According to DD-PBE0 on HSE06 geometries, the Se-Al pair (Se_Si–Al_Si) in diamond cubic Si [Fd3̄m, No. 227] (charge 0, spin 1/2, about C3v symmetry, nucleus: Se with 3 Si at 2.50 to 2.51 Å and 1 Al at 2.55 Å, part of the defect, 2.5 Å from the atom with the most spin) (remark: probably depends on the cell's size; the isotropic part lacks core polarization) has a Fermi contact hyperfine parameter a of ⁷⁷Se of 1241 MHz and a uniaxial hyperfine parameter (A∥ − A_iso)/2 of selenium-77 of 13.1 MHz.